First-principles data

With r²SCAN on HSE06 geometries, we obtain for the H-Mg pair (H_i–Mg_B) in BN in F-43m, #216 (charge +1, spin 1/2, about Cs symmetry, nucleus: N with 4 B at 1.55 to 1.57 Å, 2.36 Å from the atom with the most spin) (remark: probably depends on the cell's size; in a test radical the isotropic part was over 25% off the all-electron value) a ¹⁴N Fermi contact hyperfine constant of 4.20 MHz and a ¹⁴N anisotropic hyperfine constant b (A∥ = a + 2b) of 3.02 MHz.
Calculations on the vacancy-N pair (v_Ge–N_Ge) in diamond-cubic Ge in Fd-3m, #227 (minimum-energy configuration at every charge state) with HSE06 (remark: the spin is unsure) yield a (0/-1) charge transition level above the VBM at -1.5% hydrostatic volume change of 0.178 eV, a (0/-1) charge transition level above the VBM at +1.5% hydrostatic volume change of 0.174 eV, an Ev-referenced 0/-1 charge-state transition energy at -2% biaxial strain in the (001) plane, most favourable orientation of 0.222 eV, an Ev-referenced 0/-1 charge-state transition energy at +2% biaxial strain in the (001) plane, most favourable orientation of 0.057 eV, a defect level E(0/-1) − Ev in the most stable orientation, uniaxially stressed along [110] to -1% strain of 0.197 eV and a defect level E(0/-1) − Ev in the most stable orientation, uniaxially stressed along [110] to +1% strain of 0.154 eV.
Calculations on Co replacing Si in zincblende Si0.5Ge0.5 (an ordered alloy, charge -1, spin 1, about Cs symmetry, nucleus: Si with 4 Ge at 2.41 to 2.42 Å, 3.9 Å from the atom with the most spin, mean of 2 alike) with r²SCAN on HSE06 geometries (remark: rough, as it's sensitive to the k-mesh; the isotropic part lacks core polarization) yield an A_iso(²⁹Si) of -2.68 MHz and an anisotropic part b of the silicon-29 hyperfine interaction (where A∥ = a + 2b) of 0.60 MHz.
Calculations on an ordered monolayer of the carboxylic acid C7H6O2 (R-COOH → RCOO* + H*, R = phenyl, H* on a surface anion) on bare rutile GeO2(110) with r²SCAN+rVV10 on rev-vdW-DF2 geometries (remark: not checked against measurements; sensitive to the slab's thickness; a small difference, which magnifies errors) yield a ΔE_rxn per additional molecule for a coverage change from 2.80 to 3.74 nm⁻² (exothermic if negative) of -2.0 eV and a ΔE_rxn per additional molecule for a coverage change from 3.74 to 4.20 nm⁻² (exothermic if negative) of -1.4 eV.
With LAK on r²SCAN geometries, we obtain for a Ga atom (bonded to 4 O; 3.79 Å from the defect) at an O vacancy (charge +2; the missing O was bonded to 2 In, 1 Ga and 1 Zn; nearest metals In at 2.3 Å, In at 2.5 Å, Ga at 2.5 Å, Zn at 2.5 Å and In at 3.3 Å) in amorphous In-Ga-Zn-O (In:Ga:Zn = 1:2:1) (remark: such values missed their lab check; a learned potential made the glass) a gallium-71 quadrupolar coupling C_Q of 13.3 MHz.
With HSE06, we obtain for the P-F pair (P_Si–F_O) in zircon-type HfSiO4 (charge +1, spin 1/2, about Cs symmetry, nucleus: O with 1 Si at 1.65 Å and 2 Hf at 2.16 to 2.24 Å, 2.57 Å from the atom with the most spin) (remark: this charge is never the stable one) a ¹⁷O isotropic hyperfine coupling constant of -35.4 MHz, an anisotropic ¹⁷O hyperfine coupling constant b (A∥ = a + 2b) of -10.2 MHz, a CQ(¹⁷O) of 3.18 MHz, a η of 0.86, an integrated spin magnetization in the atom's Voronoi volume of 0.067 electrons and a l = 0 projected spin population in the atom's PAW sphere of 0.004 electrons.
Calculations on the reaction Ni(dmap)2* → Ni(dmap)* + dmap* on Al/Ni-terminated NiAl(110) precovered with 1.2 dmap per nm² (1.64 nm² cell, dmap: 1-dimethylamino-2-propoxide) with RPBE//rev-vdW-DF2 (remark: the layer has a lower arrangement that the search missed; the search may have missed a lower arrangement of the layer; the clean surface was searched harder than the layer; DFT didn't follow the whole path; the clean surface's value is doubtful; it binds differently on the clean surface) yield a change in transition-state energy from the clean surface, with both energies relative to the gas of 0.48 eV.
Calculations on the band of the antisymmetric deformation of CH3 bonded to Al (2 modes per cell) at the reacting site before the step Cl* + AlMe2* → AlMe2Cl (earlier: AlMe2Cl monomer dissociates at its bond to Cl) on clean (111) surface of iridium (1.0 nm² surface cell) with r²SCAN+rVV10 (remark: not checked against measurements) yield an infrared intensity per cell for polarization perpendicular to the surface of 0.1 km/mol.